Simulation summary

Compound & Symmetry & Case & Method & Remark & Result \\
\hline
tetragonal ordered In$_{0.5}$Al$_{0.5}$P & P$\bar{4}$m2 & W$_{In}$ center, chemical potentials referenced to the elemental phases & rev-vdW-DF2 with HSE06 band edges & not checked against measurements & formation energy ΔE$_f$ with the Fermi level at the center of the bandgap 2.75 eV; favoured charge state with the Fermi energy at the middle of the band gap 1 e \\
Cr monomer on bare TiC(100) & - & - & RPBE & the same calculation in r2SCAN+rVV10 missed its lab check on metal adatoms & adatom adsorption energy E$_{ads}$ (gas-phase atom as zero, negative if bound) -1.599 eV \\
a-InGaO (In:Ga = 1:1) & - & In atom (bonded to 5 O; 2.66 Å from the defect) at interstitial H (charge +1; as a hydroxyl; nearest metals Ga at 2.4 Å, In at 2.6 Å, In at 2.6 Å, In at 2.7 Å and In at 2.9 Å) & r2SCAN meta-GGA & not checked against measurements; a learned potential made the glass; without the cell's charged background, about 0.2 eV higher per unit of positive charge; with the core hole its sign may differ & In 1s BE shift (initial state only) vs. mean In BE of the defect-free film 0.10 eV; defect-induced initial-state shift in the In 1s binding energy of the same atom 0.31 eV \\
Si(111), with one H on each top Si atom, then modified (H replaced by I: 0.9 per nm²) & - & recoil ejection of SiI from the surface, kick along the outward normal to the group SiI as a whole, which has 3 Si-Si bonds to the surface and whose Si lies 2.49 Å below the highest atom, 1.15 nm² cell at 0 K & RPBE on r2SCAN geometries & the same calculation in r2SCAN missed its lab check on differences between elements' cohesive energies & energy to remove a neutral SiI fragment to infinity without any relaxation 5.32 eV \\
an In vacancy near the interface of Al2O3 on In0.5Ga0.5As(110) & - & 7.0 Å into the In0.5Ga0.5As from interface 2, the lower (110) face of In0.5Ga0.5As against Al2O3, at a site bonded to 4 As & TASK & one site in one model; a metastable level in HSE06; the same calculation in HSE06 missed its lab check & thermodynamic charge transition level ε(0/-1) referenced to the In$_{0.5}$Ga$_{0.5}$As valence band maximum 0.18 eV; thermodynamic charge transition level ε(-1/-2) referenced to the In$_{0.5}$Ga$_{0.5}$As valence band maximum 0.14 eV \\
HfZrO4 & Pc & vacancy of O next to a vacancy of O, on the O site with 2 Hf + 1 Zr neighbours at a mean 2.11 Å and the O site with 2 Hf + 2 Zr neighbours at a mean 2.19 Å, net spin 1 μB at charge -1 and 0 μB at charge -2, in a metastable form at charge -1 & HSE06 hybrid DFT & one charge is never the lowest (negative U); such values missed their lab check & E(q = -1, R$_{eq}$ of q = -2) − E(q = -1, R$_{eq}$ of q = -1) 0.73 eV; S$_{HR}$ in charge state -1, from the geometry of charge state -2 27; effective vibrational quantum ħΩ at charge -1 along the generalized coordinate Q between charge states -1 and -2 19 meV; E(q = -2, R$_{eq}$ of q = -1) − E(q = -2, R$_{eq}$ of q = -2) 0.75 eV; S$_{HR}$ in charge state -2, from the geometry of charge state -1 27; effective vibrational quantum ħΩ at charge -2 along the generalized coordinate Q between charge states -1 and -2 19 meV \\
zinc-blende indium monoarsenide & - & Au$_{In}$ center, neutral defect with 2 unpaired electrons & r2SCAN meta-GGA & - & d$_{NN}$(Au–As) 2.51 Å; d(Au–As) for the 2nd–4th nearest As atoms 2.55 Å \\
(001)-oriented anatase TiO$_2$ after surface hydroxylation (4.7 × 10¹⁴ terminal OH groups/cm²) & - & C atom (in C6H15O3Ti; bonded to 2 H, O and C; one of 3 alike) of the adsorbed product of the step O-H* + Ti(OEt)4 → O-Ti(OEt)3* + EtOH, surface concentration Γ = 0.78 nm⁻² & r2SCAN+rVV10 & the real surface's full reconstruction is left out; the product may have lower forms & bond distance R(C–H) 1.10 Å; bond distance R(C–O) 1.41 Å; C-C bond distance 1.51 Å; z − z(top heavy atom of the adsorbate-free surface) 2.8 Å \\